Calculated properties

With DD-PBE0 on HSE06 geometries, we obtain for an Ag–Si defect pair (Ag(Zn)–Si(Zn)) in O1 Zn1 (charge +2, spin 1/2, about C1 symmetry, nucleus: Zn with 4 O at 1.96 to 2.02 Å, 2.95 Å from the atom with the most spin) a quadrupole coupling eQVzz/h of ⁶⁷Zn of 9.50 MHz and a net spin on the atom (in its Voronoi cell) of 0.006 electrons.